{"formula": "hexagonal Nb4SiC3", "sg": "P6_3/mmc", "xc": "r²SCAN", "shear modulus [GPa]": 135, "E [GPa]": 345}
{"formula": "monoclinic La3BiO6", "sg": "C2/c", "xc": "HSE", "heat of formation [eV per atom]": -2.93}